r²SCAN run on amorphous Ga-Zn oxide (Ga:Zn = 2:1), metal with a share of the trapped electrons at an O vacancy (charge 0) (remark: such values missed their lab check; a learned potential made the glass; some sites include a lasting rearrangement of the glass) finished: largest magnitude of the ⁷¹Ga quadrupole coupling constant C_Q over 52 sites where the metal is Ga = 39.2 MHz, ⁷¹Ga NMR C_Q magnitude spread (1σ, 52 sites where that atom is Ga) = 6.8 MHz, ⁷¹Ga mean absolute C_Q over 46 sites bonded to 3 O = 22.0 MHz, ⁷¹Ga mean absolute C_Q over 6 sites bonded to 4 O = 17.2 MHz
r²SCAN run on amorphous gallium zinc oxide with an atomic Ga:Zn ratio of 1:2, nearest metal to an H on metal at interstitial H (charge -1) (remark: such values missed their lab check; a learned potential made the glass; some sites include a lasting rearrangement of the glass; most sites probably have a lower form) finished: gallium-71 quadrupolar coupling magnitude C_Q averaged across 7 sites where the atom is gallium = 22.1 MHz, lowest absolute value of e²qQ/h (C_Q) for ⁷¹Ga among 7 such sites occupied by gallium = 7.1 MHz, largest magnitude of the ⁷¹Ga quadrupole coupling constant C_Q over 7 sites where the metal is Ga = 32.2 MHz, ⁷¹Ga NMR C_Q magnitude spread (1σ, 7 sites where that atom is Ga) = 10.1 MHz
HSE06 on r2SCAN geometries run on amorphous mixed oxide of indium, gallium and zinc in the atomic proportions 1:2:1, metal with a share of the trapped electrons at an O vacancy (charge 0) (remark: such values missed their lab check; a learned potential made the glass; some sites include a lasting rearrangement of the glass) finished: largest magnitude of the ⁷¹Ga quadrupole coupling constant C_Q over 38 sites where the metal is Ga = 35.0 MHz, ⁷¹Ga NMR C_Q magnitude spread (1σ, 38 sites where that atom is Ga) = 6.5 MHz, ⁷¹Ga mean absolute C_Q over 35 sites bonded to 3 O = 19.7 MHz, ⁷¹Ga mean absolute C_Q over 3 sites bonded to 4 O = 22.8 MHz
LAK on r2SCAN geometries run on a-InGaZnO4 (low density, 4.75 g/cc), nearest metal to an H on metal at an O vacancy holding two H (charge 0) (remark: such values missed their lab check; a learned potential made the glass; some sites include a lasting rearrangement of the glass) finished: largest magnitude of the ⁷¹Ga quadrupole coupling constant C_Q over 8 sites where the metal is Ga = 37.5 MHz, ⁷¹Ga NMR C_Q magnitude spread (1σ, 8 sites where that atom is Ga) = 10.8 MHz